DFT results

Calculations on AuInNiSn in No. 12 with DFT (PBEsol) yield a density of states within about 0.2 eV of the Fermi level of 0.474 states/eV per atom, a shear modulus (Hill average) of 35.45 GPa, a Young's modulus (Hill average) of 95.92 GPa, a Poisson's ratio (Hill average) of 0.353, a longitudinal speed of sound in a polycrystal of 3.843 km/s and a transverse speed of sound in a polycrystal of 1.832 km/s.
With r2SCAN meta-GGA, we obtain for the W_Sc defect (15-fold site) in CuGe2Sc2 in No. 12 (1 in 12) a lattice constant a of 9.917 Å, a lattice constant b of 4.037 Å, a lattice constant c of 9.601 Å, a mean distance from the doped site to its 15 nearest neighbours of 3.120 Å and a change in volume per atom of -2.300 %.
Calculations on the Ar_i× defect in BK3P2 in No. 15 (24-atom cell) with HSE06 hybrid DFT yield a largest shift of a host atom of 1.766 Å.
With HISS, we obtain for the (100) beta-Cu4Ti surface (6.7 Å film) (remark: doubtful: it includes the strain energy of another functional's geometry) a surface energy of 1.9 J/m2.
Calculations on the (010) Ag2CdGeSeTe3 surface in No. 8 (4.4 Å film) with r2SCAN meta-GGA yield an electron affinity of 4.0 eV.
Calculations on AgIn2Sc3 in No. 123 with HISS yield a computed band gap of 0.0 eV.
Calculations on CaGa3Zn in No. 119 with PET-OMAD-S (machine-learned potential) yield a volume of 19 Å³/atom.
Calculations on the (110) Al5Ni2Pt2Rh surface in No. 123 (4.2 Å film) with DFT (PBEsol) yield a surface energy of 1.7 J/m2.
Calculations on the Cu_i× defect in Cu2I4Zn in No. 111 (28-atom cell, from the pure elements) with r²SCAN+D3(BJ) (remark: doubtful: it includes the strain energy of another functional's geometry) yield a formation energy of 2.3 eV.
With PBEsol+SOC, we obtain for Nb substituting for Sc in scheelite-type ScVO4 in I41/a (1 in 8) a net spin moment of the cell of 1.998 μB, a largest spin moment on one atom of 0.794 μB and a largest orbital moment on one atom, in size of 0.004 μB.
Calculations on the Br_O defect (site 1 of 4) in O5TaV in No. 62 (1 in 20) with HSE06 hybrid DFT (remark: doubtful) yield a computed widest gap near the Fermi level of 1.569 eV.
With GW (G0W0@PBEsol), we obtain for Mg2O3Zn in No. 123 a computed widest gap near the Fermi level of 4.275 eV and a computed gap between filled and empty levels of 4.275 eV.